DFT results

| compound | symmetry | system | theory | remark | result |
|---|---|---|---|---|---|
| NaCl-type cerium monoxide | - | (001) surface, 12.3 Å film | HSE03 | - | N(E) within ~0.2 eV of E_F 0.705 states/eV per atom |
| Ti2VMoC4 | R3m, no. 160 | vanadium-site manganese (Mn_V), 1 in 4 | r2SCAN+rVV10 | doubtful | net spin magnetisation per cell 3.217 μB |
| TiNi2Al | Fm-3m | (110) surface, 6.2 Å film | PBEsol | - | N(E) within ~0.2 eV of E_F 0.632 states/eV per atom |
| Ni3Fe | P4/mmm, no. 123 | - | r2SCAN | - | unit-cell edge length a 2.480 Å; c-axis length 7.051 Å |